Crystal & System & Functional & Remark & O-Al bond distance [Å] & Length of the O-W bond to the adsorbed species [Å] \\
\hline
(10-10)-oriented AlN whose outermost Al atoms each carry one OH and whose outermost N atoms each carry one H & surface O atom (bonded to Al, and to W of the adsorbate; level with the adsorbate-free surface's top heavy atom) beside the adsorbed product of the step O-H* + WF6 → O-WF5* + HF, θ = 1.08 nm⁻² & r²SCAN+rVV10 & the surface is metastable, as it has a lower form; the product may have lower forms & 1.78 & 1.81 \\